CdGa2GeN4 (No. 31)
functional: r²SCAN+rVV10
volumetric mass density: 6.51 g/cm^3
decomposition energy ΔEd (compound minus competing phases): 19 meV atom⁻¹
E_coh: 4.25 eV per atom

LiAuIn (P63/mmc)
functional: r²SCAN
volumetric mass density: 9.32 g/cm^3
decomposition energy ΔEd (compound minus competing phases): -19 meV atom⁻¹
E_coh: 2.96 eV per atom
electronic DOS g(EF): 0.27 per eV per atom

Cu2Mg5Cd3I18 (No. 150)
functional: r²SCAN+rVV10
volumetric mass density: 5.17 g/cm^3
decomposition energy ΔEd (compound minus competing phases): 47 meV atom⁻¹
E_coh: 2.56 eV per atom

Ta5C4SCl (No. 156)
functional: GGA-PBEsol
volumetric mass density: 11.67 g/cm^3
electronic DOS g(EF): 0.22 per eV per atom